Calculated properties

Rb2PtC2 (P-3m1) by r2SCAN+rVV10 → net magnetic moment μ 0.00 μB/atom
Ti3AuSb5 (Pmmn) by r2SCAN+rVV10 (remark: the magnetic order is undecided) → largest site-resolved magnetic moment 0.28 μB, μ0M 0.04 T, magnitude of the spin polarization at the Fermi level 23 %, energetic preference for ferromagnetism over the lowest-lying alternative ordering 2 meV per magnetic atom
Al3VZr2 (P6_3/mmc) by r²SCAN (remark: metallic, and in good metals electrons carry most of the heat) → average sound velocity vm 4.78 km s⁻¹, maximum speed of sound in any direction 7.15 km s⁻¹, lowest elastic wave velocity along any direction 4.20 km s⁻¹, polycrystalline acoustic impedance 34.2 MRayl, κ_min (Cahill, 300 K) 1.07 W m-1 K-1
Fe2GeO5 (1 0 1) (P-1) by r²SCAN → surface energy 1.00 J/m^2
TaMo2O6 (P42nm) by r2SCAN+U → maximal altermagnetic spin-splitting energy 0.34 eV, avg. altermagnetic splitting ΔE_avg 0.081 eV, energy of the lowest non-altermagnetic order relative to the lowest altermagnetic order 1.9 meV per magnetic atom
AlCsCl3 (R-3m) by r²SCAN → net magnetic moment μ 0.00 μB/atom
La2ZnNiS6 (Pc) by r2SCAN+rVV10 → cell volume per atom 21.3 Å^3/atom
BaSiBi (P1) by r²SCAN → density 5.68 g/cm3, energy above the lowest-energy combination of other phases 155 meV/atom, cohesive energy of the solid 3.57 eV atom⁻¹, electronic density of states at the Fermi level N(EF) 0.10 per eV per atom
SnFeSe3 (P2_1/m) by r2SCAN+rVV10 → E_f -0.40 eV atom⁻¹
paracelsian-type Ga2SrSi2O8, start: r²SCAN by GW (G0W0 from r2SCAN) → computed Eg 7.38 eV
WZnN2 (P3m1) by r²SCAN → E_f -0.41 eV atom⁻¹
Ni3Co5 (Pn-3m), double counting: fixed, bands: pbesol, kelvin: 600 by PBEsol+DMFT at 600 K with a fixed double counting → DMFT magnetic-ion character of the band-edge states (lesser of the two edge values, 0 if there is no gap or a broad band defines it) 0.00 %, mean persistent Co moment (DMFT) 1.32 μB
Al2Na2K3RbH12 (P4/nmm) by r²SCAN → ΔE for H2 release 1.11 eV per molecule, first-stage gravimetric H2 release capacity 3.20 %
HfBaTe2 (R-3) by r²SCAN → net magnetic moment μ 0.08 μB/atom
BaCaSn4 (P-3m1) by HSE06 with spin-orbit coupling → Weyl node separation (nodes closest to EF, HSE06) 0.00 Å⁻¹, log₁₀ of the HSE06 free-electron density n (cm⁻³) at 300 K 19.9
Pt7Pd6CoFe4 (Pmm2), double counting: fixed, kelvin: 600 by r2SCAN+DMFT at 600 K with a fixed double counting → DMFT magnetic-ion character of the band-edge states (lesser of the two edge values, 0 if there is no gap or a broad band defines it) 0.00 %
ReWCN (P6_3/mmc) by r²SCAN → net magnetic moment μ 0.00 μB/atom
RhLaS3 (Pnma) by G0W0 from r2SCAN (with r2SCAN's spin-orbit coupling added) → computed spin-orbit-corrected G0W0 minimum direct gap 1.45 eV, computed offset of the smallest direct gap above the band gap in G0W0 with SOC 0.07 eV
Mn4GaGeW2O12 (P-1) by r2SCAN+U → G 79 GPa, E 209 GPa
RhSiSb (P2_1/c) by r2SCAN+rVV10 → computed Eg 0.00 eV
AlNb3C (Cmcm) by r²SCAN → computed Eg 0.00 eV
FrWCl7 (P21) by r²SCAN → E_f -1.28 eV atom⁻¹
In2Ge2Te (I4_1/amd) by r2SCAN+rVV10 → net magnetic moment μ 0.00 μB/atom
Ru2SrSi (Pmma) by r²SCAN (remark: the magnetic order is undecided) → largest site-resolved magnetic moment 0.99 μB, μ0M 0.29 T, magnitude of the spin polarization at the Fermi level 27 %, energetic preference for ferromagnetism over the lowest-lying alternative ordering 1 meV per magnetic atom